{"compound": "Ta₂O₅ (100) [C2/c]/SiO₂ (101) [P4₁2₁2]", "method": "r2SCAN+rVV10", "separation work [J/m2]": 2.17, "interface dipole [eV]": 0.31}
{"compound": "P3121 GeO2(10-10) on Pnma BaBr2(001)", "method": "r2SCAN+rVV10", "separation work [J/m2]": 0.37, "minimum distance across the interface d_min [angstrom]": 2.33, "interface dipole [eV]": 0.92}
{"compound": "Cu₂CdGeTe₄ (110) [I-42m]/Pb₂ZrTiO₆ (100) [I4mm] [perovskite (110)]", "method": "r2SCAN+rVV10", "separation work [J/m2]": 0.46, "interface dipole [eV]": 1.80}
{"compound": "Pbcn Mo2C(010) on Pnma GdAlO3(110)", "method": "r2SCAN+rVV10", "remark": "this method failed a lab check: work of separation", "separation work [J/m2]": 2.10}
{"compound": "Au (001)/LiGaO₂ (100) (β-NaFeO2 structure)", "method": "r2SCAN+rVV10", "remark": "this method failed a lab check: a work of adhesion's change between two substrates", "ideal work of separation (W_sep) [J/m2]": 0.61, "adhesion work (no more than twice the surface energy of the metal) [J/m2]": 0.61, "wetting angle θ [degrees]": 124}
{"compound": "W₂C (010) [Pbcn]/ErAuSn (110) [F-43m]", "method": "r2SCAN+rVV10", "remark": "this method failed a lab check: work of separation", "separation work [J/m2]": 3.24}
{"compound": "CsH (100) [Fm-3m]/B₄C (010) [Cm]", "method": "r2SCAN+rVV10", "separation work [J/m2]": 0.58, "minimum distance across the interface d_min [angstrom]": 1.21, "interface dipole [eV]": -2.04}
{"compound": "I41md NbP(001) on R-3m Pt3Te4(0001)", "method": "r2SCAN+rVV10", "remark": "the work of separation and contact potential missed their lab checks", "separation work [J/m2]": 0.81, "contact potential [eV]": -0.16}
{"compound": "TaN (100) [Fm-3m]/BAs (100) [F-43m]", "method": "r2SCAN+rVV10", "remark": "this method failed a lab check: work of separation", "separation work [J/m2]": 2.14}
{"compound": "CdZnTe₂ (112) [P-4m2] [zincblende (110)]/FeGa₃ (101) [P4₂/mnm]", "method": "r2SCAN+rVV10", "separation work [J/m2]": 1.32, "minimum distance across the interface d_min [angstrom]": 2.53, "interface dipole [eV]": 0.50}
{"compound": "InGaAs₂ (001) [P-4m2] [zincblende (100)]/BiS₂ (10-1) [C2/m]", "method": "r2SCAN+rVV10", "separation work [J/m2]": 0.69, "interface dipole [eV]": -0.39}
{"compound": "SiO₂ (001) [I-42d]/CdUO₄ (010) [Cmmm]", "method": "r2SCAN+rVV10", "separation work [J/m2]": 1.08}
{"compound": "Cmc21 Si2N2O(100) on I4/mmm RbAgO(101)", "method": "r2SCAN+rVV10", "separation work [J/m2]": 1.58, "interface dipole [eV]": 1.69}
{"compound": "PtF₄ (010) [Fdd2]/ZrO₂ (110) [P2₁/c]", "method": "r2SCAN+rVV10", "separation work [J/m2]": 1.05, "interface dipole [eV]": 3.74}
{"compound": "Ca₂Sn (101) [Pnma]/Ga₃PO₇ (11-20) [R3m]", "method": "r2SCAN+rVV10", "separation work [J/m2]": 2.65, "interface dipole [eV]": -0.81}
{"compound": "Pd₂Si (10-10) [P-62m]/TaSe₃ (10-2) [P2₁/m]", "method": "r2SCAN+rVV10", "separation work [J/m2]": 0.61, "minimum distance across the interface d_min [angstrom]": 2.35, "contact potential [eV]": -0.69}
{"compound": "Cu₃NbSe₄ (110) [P-43m]/ZrMo₂O₈ (001) [C2/c]", "method": "r2SCAN+rVV10", "separation work [J/m2]": 0.35}
{"compound": "I41md NbAs(001) on C2 Ni5Ge3(110)", "method": "r2SCAN+rVV10", "remark": "the work of separation and contact potential missed their lab checks", "separation work [J/m2]": 2.14, "contact potential [eV]": -0.24}
{"compound": "TaO₂ (110) [P4₂/mnm]/TiO₂ (100) [P4₂/mnm]", "method": "r2SCAN+rVV10", "remark": "this method failed a lab check: work of separation", "separation work [J/m2]": 1.35}
{"compound": "Co (0001)/SiO₂ (111) (α-cristobalite structure)", "method": "r2SCAN+rVV10", "remark": "this method failed a lab check: a work of adhesion's change between two substrates", "ideal work of separation (W_sep) [J/m2]": 0.29, "adhesion work (no more than twice the surface energy of the metal) [J/m2]": 0.29, "wetting angle θ [degrees]": 152, "measured": "Co on SiO2: work of adhesion = 0.901 J/m² (1803 K, liquid metal, in Ar, sessile drop)"}
{"compound": "TaAs (001) [I4₁md]/WP₂ (010) [Cmc2₁]", "method": "r2SCAN+rVV10", "remark": "the work of separation and contact potential missed their lab checks", "separation work [J/m2]": 1.38, "contact potential [eV]": -0.72}
{"compound": "Sr₃V₂O₈ (0001) [R-3m]/SiC₂N₄ (111) [Pn-3m]", "method": "r2SCAN+rVV10", "separation work [J/m2]": 0.93}
{"compound": "Imma Zn2SnO4(001) [spinel (100)] on I-42m Cu2CdSiTe4(001)", "method": "r2SCAN+rVV10", "separation work [J/m2]": 0.83, "interface dipole [eV]": -0.26}
{"compound": "ZnGa₂O₄ (100) [Fd-3m]/CsPbBr₃ (010) [Pnma]", "method": "r2SCAN+rVV10", "separation work [J/m2]": 0.95, "interface dipole [eV]": -1.50}